r²SCAN+rVV10 predicts that CrPSe₄ in C2/m has a bulk modulus K of 30 GPa.
r²SCAN+U gives Mn(SO₄)F in P1̄ a bulk modulus K of 52 GPa.
r²SCAN predicts that Au3Cd in I4/mmm has a bulk modulus K of 131 GPa.
r²SCAN gives Cu₂CdSnSe₂S₂ in C2 a bulk modulus K of 66 GPa.
r²SCAN predicts that CaPd3Ge2 in P6/mmm has a bulk modulus K of 117 GPa.
r²SCAN predicts that Mg6HfS8 in Fm-3m has a bulk modulus K of 68 GPa.
r²SCAN gives IrAl₆Si₂ in P6̄2m a bulk modulus K of 109 GPa.
r²SCAN predicts that Sr2Rh3Ga in R-3m has a bulk modulus K of 103 GPa.
r²SCAN predicts that indium gallium zinc oxide (ZnInGaO₄) in R3m has a bulk modulus K of 181 GPa.
r²SCAN predicts that NdCu2Si2 in I4/mmm has a bulk modulus K of 120 GPa.
r²SCAN predicts that VMnRu₄Si₂ in R3̄m has a bulk modulus K of 262 GPa.
r²SCAN gives Au₅Zn₂ in C2/c a bulk modulus K of 128 GPa.
r²SCAN+rVV10 gives alpha-tetraphosphorus tetrasulfide a bulk modulus K of 13 GPa.
r²SCAN predicts that Sc₆C₂S in P3̄1m has a bulk modulus K of 79 GPa.
r²SCAN gives Zr₄VN₄ in I4/m a bulk modulus K of 198 GPa.
r²SCAN predicts that Y₃Mg₃AuZn₂ in P6̄2m has a bulk modulus K of 64 GPa.